DFT results

crystal	symmetry	system	method	result
ThMn3Au2	P6/mmm	double counting: fixed, kelvin: 600	r2SCAN+DMFT at 600 K with a fixed double counting, paramagnetic	charge gap of the paramagnetic DMFT solution 0.0 eV; DMFT long-time local moment along one axis in the paramagnetic state, maximum over sites 3.39 μB; largest unscreened (instantaneous) local moment along one axis within DMFT 3.57 μB
monoclinic Mn5Hg	C2/m, no. 12	double counting: fixed, bands: pbesol, kelvin: 600	PBEsol+DMFT at 600 K with a fixed double counting, paramagnetic	charge gap of the paramagnetic DMFT solution 0.0 eV; DMFT long-time local moment along one axis in the paramagnetic state, maximum over sites 3.58 μB; largest unscreened (instantaneous) local moment along one axis within DMFT 3.73 μB
trigonal Ti2WCo9	P-3m1, no. 164	double counting: fixed, bands: r2scan, kelvin: 600	r2SCAN+DMFT at 600 K with a fixed double counting, paramagnetic	charge gap of the paramagnetic DMFT solution 0.0 eV; DFT+DMFT mass enhancement factor 1.40; DMFT long-time local moment along one axis in the paramagnetic state, maximum over sites 0.17 μB; largest unscreened (instantaneous) local moment along one axis within DMFT 1.58 μB
trigonal Fe3Al2Si	P-3m1, no. 164	double counting: fixed, bands: r2scan, kelvin: 600	r2SCAN+DMFT at 600 K with a fixed double counting, paramagnetic	charge gap of the paramagnetic DMFT solution 0.0 eV; DFT+DMFT mass enhancement factor 1.40; γ_DMFT per f.u. 19.6 mJ/(mol K²); DMFT long-time local moment along one axis in the paramagnetic state, maximum over sites 0.30 μB; largest unscreened (instantaneous) local moment along one axis within DMFT 1.59 μB